First-principles data

Q: What does PET-MAD-S 1.6 (machine-learned potential) give for CsKGe2I6 in R3m?
A: The highest zone-center phonon frequency of the computed cell is 167.7 1/cm.

Task: estimate the DFT-LDA result for PbSi5C6 in P3m1.
Answer: calculated ε(lowest unoccupied) − ε(highest occupied) 0.102 eV

Task: estimate the PBE+D3(BJ) result for a N substitutional on S in In4TeSe2S in P3m1 (on 1 of 4 sublattice sites) (remark: doubtful: the moment doesn't fit the electron count, so bands are partly filled on this k-mesh).
Answer: M_tot per cell 0.872 μB and largest atomic spin magnetic moment 0.085 μB

Task: estimate the HSE06@PBE result for the (11-20) surface plane of AgBiS2 in R-3m (film thickness 8.0 Å).
Answer: E_vac − E_CBM 3.70 eV